formula; symmetry; case; functional; remark; result
GeAsSe; Pnna; Co interstitial defect (Co_i); DD-RSH-CAM; this charge state isn't settled; "distance from the Co atom to its nearest neighbour, Se (charge +2) 2.50 Å; distance from the Co atom to its nearest neighbour, As (charge +1) 2.45 Å; distance from the Co atom to its nearest neighbour, Ge (charge -1) 2.37 Å"
As2Se3; C2/m; Co on As's site, on the 4i site with 6 Se neighbours at a mean 2.68 Å; HSE06; this charge state isn't settled; "distance from the Co atom to its nearest neighbour, Se (charge 0) 2.39 Å; displacement of the Co atom from the lattice site (charge 0) 0.18 Å; distance from the Co atom to its nearest neighbour, Se (charge -1) 2.56 Å; displacement of the Co atom from the lattice site (charge -1) 0.13 Å; distance from the Co atom to its nearest neighbour, Se (charge -3) 2.57 Å; displacement of the Co atom from the lattice site (charge -3) 0.26 Å"
Co interstitial within a freestanding 1T-PtSe2 monolayer; -; -; HSE06; such sites, shapes and spins missed their lab check; "distance from the Co atom to its nearest neighbour, Se (charge +1) 2.43 Å; Bader charge of the Co atom (charge +1) 0.88 e; net spin moment (charge 0) 3 μB; distance from the Co atom to its nearest neighbour, Se (charge 0) 2.43 Å; Bader charge of the Co atom (charge 0) 0.88 e; distance from the Co atom to its nearest neighbour, Se (charge -1) 2.43 Å"